P-3m1 La2O3(0001) on I4/mmm WSi2(110) by r²SCAN+rVV10 (remark: this method missed its lab check) => electronic permittivity of the film along the normal 4.42
hexagonal BN (0001) on top of tetragonal TiAl (101) by r²SCAN+rVV10 (remark: this method missed its lab check) => electronic permittivity of the film along the normal 2.74
P-3m1 Mg(OH)2(0001) on monolayer MoS2 by r²SCAN+rVV10 (remark: this method missed its lab check) => electronic permittivity of the film along the normal 2.55
cubic BaF₂ (111) on top of graphene by r²SCAN+rVV10 (remark: this method missed its lab check) => electronic permittivity of the film along the normal 2.30